compound; symmetry; system; theory; result
Mo6SbS8; R-3; +3% biaxial strain in the (0001) plane; rev-vdW-DF2; DOS within ~0.4 eV of EF 0.469 states/eV per atom
GaAuO2; P3m1; -; PBE; formation energy per atom -0.68 eV/atom